First-principles data

r²SCAN run on Co2HfAl (space group #225) finished: shear modulus = 109 GPa, Young's modulus = 267 GPa
r²SCAN run on Heusler Co2VAl finished: shear modulus = 122 GPa, Young's modulus = 306 GPa
r2SCAN+U run on Ni2O3 (space group Fdd2) finished: shear modulus = 91 GPa, Young's modulus = 234 GPa
r²SCAN run on VMn3Pd2 (space group #65) finished: shear modulus = 66 GPa, Young's modulus = 170 GPa
r²SCAN run on BN (space group #186) finished: shear modulus = 404 GPa, Young's modulus = 902 GPa; vs observed: BN (cubic, F-43m): shear modulus 409 GPa (isotropic average); BN (hexagonal, P63/mmc): Young's modulus 84 GPa (ceramic)
r²SCAN run on Mg3TiN3 (space group #194) finished: shear modulus = 79 GPa, Young's modulus = 201 GPa
PBEsol run on TiFe2GaC2 (space group #194) finished: shear modulus = 76 GPa, Young's modulus = 204 GPa
r²SCAN run on YThCoC2 (space group #107) finished: shear modulus = 66 GPa, Young's modulus = 167 GPa
r²SCAN run on TaNb3Be4B4 (space group #25) finished: shear modulus = 224 GPa, Young's modulus = 513 GPa
r²SCAN run on LiCl (space group P63/mmc) finished: shear modulus = 22 GPa, Young's modulus = 54 GPa; vs observed: LiCl (Fm-3m): shear modulus 19.3 GPa; LiCl (NaCl structure, Fm-3m): Young's modulus 47.97 GPa (polycrystal, 298 K, Voigt-Reuss-Hill average of single-crystal constants, from single-crystal elastic constants)
r²SCAN run on Sr2PbSn (space group #38) finished: shear modulus = 21 GPa, Young's modulus = 53 GPa
r²SCAN run on Hf2Si (space group #62) finished: shear modulus = 62 GPa, Young's modulus = 161 GPa